Computed values

## NbVO5 [P21/m]
LDA results
remark: doubtful: it includes the strain energy of another functional's geometry
energy of mixing from V2O5 and Nb2O5 in the P21/m structure: 36.34 meV/atom